{"formula": "AgCuAu2Sn2", "sg": "Immm", "case": "(100) surface, 7.9 Å film", "xc": "DFT (r2SCAN)", "remark": "doubtful", "density of electronic states g(E) within roughly 0.2 eV on either side of the Fermi level [states/eV per atom]": 0.264}
{"formula": "K2WO3S", "sg": "P-1", "case": "Ta substituting for W, 1 in 4", "xc": "hybrid DFT (HSE06)", "a-axis lattice constant [angstrom]": 13.15, "b-axis length [angstrom]": 6.215, "c [angstrom]": 7.754, "average distance from the dopant site to its 3 nearest neighbors [angstrom]": 1.814, "volume change per atom [%]": 0.224}
{"formula": "Ag₂Cl₆PbSn", "sg": "R3", "case": "neutral silver vacancy (site 1 of 2), 30-atom cell, from the pure elements", "xc": "PET-OMat-S (machine-learned potential)", "ΔEf [eV]": 0.34}
{"formula": "kesterite Cu₂GeTe₄Zn", "case": "boron incorporated on the germanium sublattice, 1 in 4", "xc": "hybrid DFT (HSE06)", "calculated HOMO-LUMO energy gap ΔEHL [eV]": 0.000}
{"formula": "MgO₃Si post-perovskite", "sg": "Cmcm", "xc": "HISS", "calculated widest DOS gap near the Fermi level EF [eV]": 8.435, "calculated HOMO-LUMO energy gap ΔEHL [eV]": 8.435, "observed": "MgO3Si (enstatite, Pbca): band gap = 8.8 eV (300 K, normal-incidence specular reflectance)"}
{"formula": "Hf3Ta3NbC7", "sg": "P1", "case": "Cl substituting for C (site 4 of 7), 1 in 14", "xc": "hybrid DFT (HSE06)", "density of electronic states g(E) within roughly 0.4 eV on either side of the Fermi level [states/eV per atom]": 0.237}
{"formula": "Ga₉Sc₂Ti", "sg": "P4/mmm", "case": "neutral interstitial scandium, 24-atom cell", "xc": "DFT (r2SCAN)", "density of electronic states g(E) within roughly 0.4 eV on either side of the Fermi level [states/eV per atom]": 0.382}
{"formula": "Heusler AlNbRu₂", "case": "iron incorporated on the ruthenium sublattice, 1 in 16", "xc": "DFT (r2SCAN)", "density of electronic states g(E) within roughly 0.4 eV on either side of the Fermi level [states/eV per atom]": 0.073}
{"formula": "Cu₅GePd₆", "sg": "Cmmm", "xc": "DFT (r2SCAN)", "a-axis lattice constant [angstrom]": 4.234, "b-axis length [angstrom]": 12.71, "c [angstrom]": 5.964, "D_calc [g/cm³]": 10.65, "average nearest-neighbor distance [angstrom]": 2.560, "min. internuclear distance [angstrom]": 2.545}
{"formula": "AuPt₈", "sg": "I4/mmm", "case": "palladium incorporated on the platinum sublattice (next to 1 Au and 11 Pt), 1 in 24", "xc": "DFT (PBEsol)", "energy of substitution [eV]": -0.12}
{"formula": "P₂S₃SbY₆", "sg": "C2/m", "xc": "hybrid DFT (HSE06)", "density of electronic states g(E) within roughly 0.4 eV on either side of the Fermi level [states/eV per atom]": 0.260, "shear modulus (VRH average) [GPa]": 56.21, "Young's modulus (Voigt–Reuss–Hill average) [GPa]": 138.2, "Voigt-Reuss-Hill Poisson ratio ν_VRH": 0.230}
{"formula": "BiO₂Y₂", "sg": "I4/mmm", "case": "germanium incorporated on the bismuth sublattice, 1 in 5", "xc": "DFT (PBEsol)", "density of electronic states g(E) within roughly 0.4 eV on either side of the Fermi level [states/eV per atom]": 0.159}
{"formula": "TaCo2", "sg": "Fd-3m", "xc": "DFT (r2SCAN)", "maximum site-projected spin moment [Bohr magnetons]": 1.397}
{"formula": "HfMn₄Ti", "sg": "F4̄3m", "case": "neutral manganese-on-hafnium antisite, 24-atom cell, from the pure elements", "xc": "DFT (PBEsol)", "remark": "doubtful: two programs disagree under PBEsol", "ΔEf [eV]": 1.23}
{"formula": "Co₆Ga₅Ge", "sg": "Cmmm", "case": "(010) surface, 6.0 Å film", "xc": "PET-OMat-S (machine-learned potential)", "specific surface energy [J/m2]": 1.20}
{"formula": "As₂CsRh₂", "sg": "I4/mmm", "xc": "PBEsol+DMFT", "max. long-lived d moment (PM state) [Bohr magnetons]": 0.023, "maximum equal-time d-shell moment [Bohr magnetons]": 1.223, "ratio of the quasiparticle effective mass to the band mass": 1.061}